DFT results

orthorhombic Ag1 C2 N3 [Pnma], biaxial ε∥ = -2.4%, (100) plane by GGA-PBEsol (remark: doubtful) → me* 0.63 m_0
monoclinic C2 F3 N1 [P2₁/c], under an applied pressure of 1.5 GPa by LDA (remark: doubtful) → me* 2.96 m_0
θ-Al₂O₃, ε = +3.6% along [100], all other strain components zero by mBJ → me* 0.43 m_0
triclinic C₂₂H₂₄S₂ [P-1] by rVV10 (remark: doubtful) → me* 3.55 m_0
monoclinic Au4 Cs6 K1 P4 Rb1 [Cm] by mBEEF → me* 0.39 m_0
TiSOCl6 [P-1], at 3 GPa by r²SCAN+D3(BJ) → me* 2.01 m_0
monoclinic Cd3 Cl3 Sb1 [Pm] by GGA-PBEsol → me* 0.17 m_0
hexagonal Al2 Ba1 O4 [P6₃22], uniaxial strain ∥ [0001]: -1.2% by MS2 → me* 0.45 m_0